With rev-vdW-DF2, we obtain for Fe_Se defect in a free-standing 2H-WSe2 monolayer (remark: such values missed their lab check) a transition level ε(1+/0) measured from the VBM of 0.53 eV, a transition level ε(1+/0) measured down from the CBM of 1.07 eV, a Fermi-level position of the +1/0 charge-state transition, with the vacuum level as zero of -4.78 eV, a transition level ε(0/1-) measured from the VBM of 1.52 eV, a transition level ε(0/1-) measured down from the CBM of 0.08 eV and a Fermi-level position of the 0/-1 charge-state transition, with the vacuum level as zero of -3.79 eV. With a collision-limit estimate on PBE0-D3(BJ), we obtain for the gas-phase reaction SnH2(NMe2)2 → SnH(NMe2)2 + H (remark: not checked against measurements) an upper-limit estimate of log10(k_∞ / s⁻¹) at T = 200 °C of -13.3, an upper-limit estimate of log10(k_∞ / s⁻¹) at T = 300 °C of -8.0 and an upper-limit estimate of log10(k_∞ / s⁻¹) at T = 400 °C of -4.2. Calculations on an O atom (in C5HF6O2; bonded to C, and to Ti of the surface; one of 2 alike) of reacted hexafluoroacetylacetone (enol) (split into C5HF6O2 (on Ti) and H (on O)) on bare TiO2 anatase (101) surface (at a coverage of 0.86/nm²) with HSE06 ΔSCF on r2SCAN+rVV10 geometries (remark: its lab check passed, but had no case like this; other products may be lower) yield a binding energy E_b of the oxygen 1s level with respect to the vacuum level of the surface without adsorbates (calibrated to one measured line) of 537.34 eV and a ΔBE(O 1s) vs. the substrate peak of 1.69 eV. With r²SCAN, we obtain for a rhodium-for-lanthanum substitution (Rh_La) in hexagonal lanthanum oxide [P-3m1] (remark: this charge state isn't settled) a closest rhodium–oxygen distance, charge state +6 of 1.91 Å and an off-centre displacement of the Rh atom at charge +6 of 0.56 Å. With r²SCAN, we obtain for an O atom (bonded to 2 In and 2 Zn at 1.93 to 2.22 Å) in amorphous In-Zn mixed oxide with a molar In-to-Zn ratio of 1:3 (sample 3, generated by quenching, no defect introduced) (remark: such values missed their lab check; a learned potential made the glass; the sign means little, as η is near 1) an oxygen-17 quadrupolar coupling C_Q of 2.48 MHz and an electric field gradient asymmetry parameter of 0.92. Calculations on adsorbed CCHC(C)O on Ru(10-15) with r2SCAN+rVV10//rev-vdW-DF2 (remark: the same calculation in rev-vdW-DF2 missed its lab check) yield a ΔE_f (vs. CH4(g), H2O(g), H2(g)) of 4.25 eV. Calculations on the reaction Al(C2H5)2* + F* + C2H6(g) → Al(C2H5)3* + HF(g) at the added Al atom (originally bonded to 5 F) on α-AlF3(01-12) with a single AlF3 ad-unit (1.92 nm^2 surface supercell) with HSE06-D3(BJ)//r2SCAN+rVV10 (remark: not checked against measurements; a state may be metastable) yield an energy change on ligand uptake of 2.83 eV. With ωB97M-V/SMD//B3LYP-D4, we obtain for the third transition state in the aqueous cleavage of the Si-O bond of Si(NH2)3-OSiH3 (a cluster model of silicon oxynitride) by water (3 further explicit waters, in pure water, associative path; at this point: H transfer) a Wiberg bond index of the Si–O bond to the leaving group of 0.65, an intrinsic atomic orbital partial charge on the central silicon atom of 1.79 e and an IAO-derived partial atomic charge on the O being displaced of -1.02 e.